Calculated properties

We ran PBE on GaScAl2N4 (space group Pm) (remark: doubtful: the cell and its end members may not have kept one structure) and found that its energy of mixing from GaAl3N4 and GaSc3N4 in the Pm structure is 58.30 meV/atom.